First-principles data

Within DFT (r2SCAN), cubic TiCo [Pm-3m] is found to have an average DOS within approximately ±0.2 eV of the Fermi level of 0.584 states/eV per atom, an average Fermi velocity of 4.312 10⁵ m/s, a spin polarization near the Fermi level of 68.14 % and a max. atomic spin moment ms of 1.400 μ_B.